We ran r²SCAN on the F_{O}-H_{i} associate in ferroelectric orthorhombic HfO2 (minimum-energy configuration at every charge state) (remark: not checked against measurements) and found that its V_rel (q = -2, EF = VBM) is 7.3 Å^3, its Ω_rel for q = -2 with EF at the conduction-band minimum is 3.8 Å^3, its rate of change of the formation energy with equibiaxial tensile strain in (001), charge -2, Fermi level at the top of the valence band is -48 meV/% and its dE_f/dε (uniaxial stress ∥ [100], tensile ε > 0, q = -2, EF = E_VBM) is 32 meV/%.
We ran r²SCAN on a Cl atom occupying an Al lattice site in Al₃Ti (titanium trialuminide) in I4/mmm, no. 139 (the 2b Al site, D022 structure) and found that its defect relaxation volume (256-site supercell) is 2.3 Å^3, its shortest defect–Ti distance is 2.55 Å and its Q_Bader(Cl), defect atom is -1.00 e.
We ran PBEsol on the N_{Si}-V_{Si} associate in 4H-SiC (at the energy minimum of the migration path) (remark: not checked against measurements) and found that its V_rel (q = -2, EF = VBM) is -9.3 Å^3 and its Ω_rel for q = -2 with EF at the conduction-band minimum is -9.7 Å^3.
We ran DD-r²SCAN on C on O's site next to Si on Ga's site in beta-Ga2O3 in C2/m (in its lowest form at each charge) (remark: not checked against measurements) and found that its V_rel (q = -1, EF = VBM) is 3.6 Å^3, its Ω_rel for q = -1 with EF at the conduction-band minimum is -3.5 Å^3, its rate of change of the formation energy with equibiaxial tensile strain in (001), charge -1, Fermi level at the top of the valence band is -92 meV/% and its dE_f/dε (uniaxial stress ∥ [100], tensile ε > 0, q = -1, EF = E_VBM) is -62 meV/%.